- CsK4H5 (space group C2/m, no. 12), -1% biaxial strain in the (001) plane: GW (G0W0 from PBEsol) calculated electronic band gap 5.0 eV
- Zr2CO (space group R-3m, no. 166), +0.5% uniaxial strain along [0001]: HISS+SOC calculated electronic band gap 0.0 eV
- Zr2TiCu (space group P4/mmm, no. 123), +3% biaxial strain in the (100) plane, other dimensions held: AM05 calculated electronic band gap 0.0 eV
- CrRu2Ga (space group Fm-3m, no. 225): AM05 calculated electronic band gap 0.0 eV
- BaCu2O2 (space group I4_1/amd, no. 141), +4.5% shear strain between [001] and [100]: DFT (PBEsol) calculated electronic band gap 1.2 eV
- GaAlAsSb (space group Pmm2, no. 25), -1.5% biaxial strain in the (001) plane, other dimensions held: HSE06 hybrid DFT calculated electronic band gap 0.9 eV
- Ta2NbC2Si (space group I4mm), on the lattice of Ta2VC2Si: r2SCAN meta-GGA calculated electronic band gap 0.0 eV
- AgSeO3 (space group P21/m), +1.5% biaxial strain in the (001) plane: HSE06 hybrid DFT calculated electronic band gap 2.3 eV
- Ba2PdGe (space group R3m, no. 160): HSE12 calculated electronic band gap 0.0 eV
- NbFePt2 (space group P4/mmm), on the lattice of NbZnPt2: r2SCAN meta-GGA calculated electronic band gap 0.0 eV
- In3BSb4 (space group I-42m, no. 121): HSE06 hybrid DFT calculated electronic band gap 0.5 eV
- NaSr2AsO (space group P4/mmm, no. 123): HSE06 hybrid DFT calculated electronic band gap 1.2 eV